{"formula": "V2MgO6(001) surface", "sg": "C2/c, No. 15", "case": "5.4-Å-thick slab", "xc": "GGA-PBEsol", "EA [eV]": 4.64}
{"formula": "Bi2SSe2", "sg": "R3m, No. 160", "case": "sheet, layer count 2", "xc": "r²SCAN+rVV10", "remark": "doubtful", "EA [eV]": 5.58}
{"formula": "SnSr2S3(100) surface", "sg": "C2/c, No. 15", "case": "12.6-Å-thick slab", "xc": "HISS", "EA [eV]": 1.36}
{"formula": "BiBaS2F(100) surface", "sg": "P4/nmm, No. 129", "case": "10.5-Å-thick slab", "xc": "DFT-LDA", "EA [eV]": 4.68}
{"formula": "MnCaF6(001) surface", "sg": "Fm-3m, No. 225", "case": "12.1-Å-thick slab", "xc": "GGA-PBEsol", "EA [eV]": 5.85}
{"formula": "Bi2Se2Te", "case": "sheet", "xc": "sX-LDA", "remark": "doubtful", "EA [eV]": 4.80}
{"formula": "NaC(010) surface", "sg": "Immm, No. 71", "case": "10.8-Å-thick slab", "xc": "r²SCAN", "EA [eV]": 1.79}
{"formula": "SrCaTi2O6", "sg": "I-42m", "case": "(100) surface, 8.1 Å film", "xc": "LDA+U", "EA [eV]": 3.60}
{"formula": "Sn3S5Se", "sg": "P31m, No. 157", "case": "sheet, 1L", "xc": "HSE06+D3", "remark": "doubtful", "EA [eV]": 4.85}
{"formula": "Pb2BaC2O6F2", "sg": "R-3m, No. 166", "case": "sheet, layer count 2", "xc": "rVV10", "EA [eV]": 1.58}
{"formula": "ordered Mg0.5Hg0.5Te(100) surface", "sg": "Pmn21, No. 31", "case": "9.2-Å-thick slab", "xc": "r²SCAN", "EA [eV]": 3.83}
{"formula": "ordered Hg0.25Zn0.75S0.25Te0.75(11-20) surface", "sg": "P3m1, No. 156", "case": "8.5-Å-thick slab", "xc": "HSE12s", "EA [eV]": 3.53}